## elementary step NH3* → NH2* + H* on C-covered Mo(321) with 9.0 preadsorbed C atoms per nm², 1.11 nm² cell
rev-vdW-DF2 results
remark: this method missed its lab check on clean surfaces' barriers; the surface itself rearranges; the search may have missed a lower arrangement of the layer; may include a further rebuilding of the surface; any barrier to entering the layer is left out
transition-state energy referenced to the vapor-phase reactant: -0.42 eV

## BF3(ads) → BF2(ads) + F(ads) on the Rh(211) surface
RPBE//rev-vdW-DF2 results
transition-state energy referenced to the vapor-phase reactant: 1.05 eV

## SiH3F(ads) → SiH3(ads) + F(ads) on the Ir(111) surface
RPBE//rev-vdW-DF2 results
remark: it probably has a faster way to split; only an estimate, as no saddle converged; a reactant or product has no intact minimum
transition-state energy referenced to the vapor-phase reactant: 0.67 eV

## MoBr4* decomposition to MoBr3* + Br* over Mo/N-terminated β-Mo2N(001)
r2SCAN+rVV10//rev-vdW-DF2 results
remark: the same calculation in rev-vdW-DF2 missed its lab check; it probably has a faster way to split; a reactant or product has no intact minimum
transition-state energy referenced to the vapor-phase reactant: -5.90 eV

## reaction Cu(dmap)2* → Cu(CH3N(CH3)CH2CH(CH2)O)(dmap)* + H* on Al-terminated θ-CuAl2(001) precovered with 15.9 Al per nm², 1.83 nm² cell, dmap: 1-dimethylamino-2-propoxide
optB88-vdW//rev-vdW-DF2 results
remark: the same calculation in rev-vdW-DF2 missed its lab check on clean surfaces' barriers; the surface itself rearranges; only an estimate, as no saddle converged
transition-state energy referenced to the vapor-phase reactant: -2.35 eV
change in apparent activation energy relative to the clean surface, both measured from the gas phase: 0.81 eV

## the reaction Ru(C2H5)Cp(CO)2* → Ru(CH3CH)Cp(CO)2* + H* on Ru(0001) precovered with 3.1 C2H5 per nm², 1.59 nm² cell
RPBE//rev-vdW-DF2 results
remark: the barrier may be too high, as the path starts above the reactants' lowest state
transition-state energy referenced to the vapor-phase reactant: 1.06 eV
change in apparent activation energy relative to the clean surface, both measured from the gas phase: 0.94 eV

## decomposition of N2* to 2 N* on Al-terminated Al3Ti(110)
RPBE//rev-vdW-DF2 results
transition-state energy referenced to the vapor-phase reactant: 0.48 eV

## surface reaction SiCl3CH3_ads → CH3_ads + SiCl3_ads on Mo3Si(110), Si termination
RPBE//rev-vdW-DF2 results
remark: only an estimate, as no saddle converged; further bonds break past the saddle
transition-state energy referenced to the vapor-phase reactant: 2.24 eV

## loss of one I atom from adsorbed SiI2 to the Ni/Si-terminated NiSi(111) surface, leaving SiI* and I*
rev-vdW-DF2 results
remark: this method missed its lab check; the saddle has no imaginary mode on a rigid slab; the surface itself rearranges; the barrier may be too low, as DFT didn't follow the whole path
transition-state energy referenced to the vapor-phase reactant: -2.73 eV

## the reaction AlFI2* → AlI2* + F* on Al/Ni-terminated NiAl(110)
optB88-vdW//rev-vdW-DF2 results
remark: the same calculation in rev-vdW-DF2 missed its lab check
transition-state energy referenced to the vapor-phase reactant: -1.39 eV

## reaction Ti(CH3CH(CH3)O)4* → Ti(CH3CH(CH3)O)3* + CH3CH(CH3)O* on Si-terminated C54-TiSi2(111) precovered with 17.6 Ti per nm², 1.82 nm² cell
optB88-vdW//rev-vdW-DF2 results
remark: the same calculation in rev-vdW-DF2 missed its lab check on clean surfaces' barriers; only an estimate, as no saddle converged
transition-state energy referenced to the vapor-phase reactant: -5.32 eV
change in apparent activation energy relative to the clean surface, both measured from the gas phase: -4.59 eV

## CH3CHNCH3(ads) → CH3CNCH3(ads) + H(ads) on the Cu(111) surface
RPBE//rev-vdW-DF2 results
transition-state energy referenced to the vapor-phase reactant: 1.35 eV

## the reaction HN(CH3)2* → N(CH3)2* + H* on Si-terminated tetragonal MoSi2(112) precovered with 2.4 N(CH3)2 per nm², 1.24 nm² cell
rev-vdW-DF2 results
remark: this method missed its lab check on clean surfaces' barriers; any barrier to entering the layer is left out
transition-state energy referenced to the vapor-phase reactant: -0.23 eV